tetragonal BaNi2As2 in I4/mmm; r2SCAN; shear elastic modulus: 29 GPa; tensile modulus: 77 GPa
Li7MgBi in No. 156; r2SCAN+rVV10; shear elastic modulus: 19 GPa; tensile modulus: 44 GPa
hexavanadium tridecaoxide in No. 12; r2SCAN; shear elastic modulus: 74 GPa; tensile modulus: 197 GPa
Zr2Ta2C3N in No. 166; r2SCAN; shear elastic modulus: 199 GPa; tensile modulus: 486 GPa
Ta3Ru8Al3Sn2 in No. 166; r2SCAN+rVV10; shear elastic modulus: 134 GPa; tensile modulus: 342 GPa
Hf2TiSn2C2 in No. 166; r2SCAN; shear elastic modulus: 82.1 GPa; tensile modulus: 205 GPa
GdSn2TaV8O28 in No. 2; r2SCAN; shear elastic modulus: 28 GPa; tensile modulus: 55 GPa
TiMnCoNiSb2 in No. 160; r2SCAN; shear elastic modulus: 66 GPa; tensile modulus: 170 GPa
MoPt3 in No. 12; r2SCAN; shear elastic modulus: 124 GPa; tensile modulus: 325 GPa
Pt5AlSi in No. 123; r2SCAN; shear elastic modulus: 92 GPa; tensile modulus: 245 GPa
Pt3PbSn5 in No. 44; PBEsol; shear elastic modulus: 26 GPa; tensile modulus: 71 GPa
Cu21Mn3Si3O12(PO4)5 in No. 1; r2SCAN; shear elastic modulus: 22 GPa; tensile modulus: 60 GPa
NaSiTe2 in No. 114; PBEsol; shear elastic modulus: 4 GPa; tensile modulus: 12 GPa
VSiO3 in No. 148; r2SCAN+U; shear elastic modulus: 141 GPa; tensile modulus: 351 GPa
La3NbO7 in No. 63; r2SCAN; shear elastic modulus: 70 GPa; tensile modulus: 178 GPa
WMoO6 in R3; r2SCAN; shear elastic modulus: 26 GPa; tensile modulus: 63 GPa